Simulation summary

With DD-r2SCAN, we obtain for Be_Ga in zinc-blende gallium(III) phosphide (charge-state-specific ground-state geometry) (remark: not checked against measurements) a principal value of the isotropic elastic dipole tensor, P, for q = -1 and EF = E_VBM (positive = expansive) of -6.2 eV.

Calculations on Mo_In in zinc-blende indium(III) phosphide in F-43m (charge-state-specific ground-state geometry) with HSE06 yield a principal value of the isotropic elastic dipole tensor, P, for q = +1 and EF = E_VBM (positive = expansive) of -3.2 eV.